GGA-PBEsol gives the (010) surface of Hf2PtAu in P21/m (8.7 Å film) a calculated VBM–CBM gap of 0.00 eV.

HSE predicts that an ultrathin sheet of TiHf2S6 in P-31m, No. 162 (number of layers: 2) has a calculated VBM–CBM gap of 1.53 eV.

r²SCAN+D3(BJ) gives an ultrathin sheet of Sn2TeSe6 in C2/m, No. 12 (number of layers: 2) a calculated VBM–CBM gap of 0.58 eV.

LDA predicts that a sheet of CaMnCl4 in P2/m (2 layers) has a calculated VBM–CBM gap of 2.18 eV.